Simulation summary

HSE (33% exact exchange) predicts that magnesium-doped c-GaN with a doping level of 10^15.8 cm⁻³, grown in 10^0 bar of hydrogen at 900 °C (anion share 1) and post-annealed at 900 °C (remark: hydrogen from H2 or its compound with the anion, whichever gives it the lower chemical potential) has an acceptor level of 0.351 eV.